Simulation summary

formula	case	functional	remark	²⁹Si Fermi contact term [MHz]	axial spin-dipolar term b of the ²⁹Si A-tensor (A∥ = a_iso + 2b) [MHz]
4H-SiC	pair made of a vacant C site and a S-for-C substitution (Va_C–S_C), 4H polytype, charge +1, spin 1/2, on the hexagonal site of C and the quasi-cubic site of C, about Cs symmetry, nucleus: Si with 4 C at 1.88 to 1.91 Å, 3.1 Å from the atom with the most spin, mean of 2 alike	DD-PBE0 on HSE06 geometries	the isotropic part lacks core polarization	-9.57	-0.90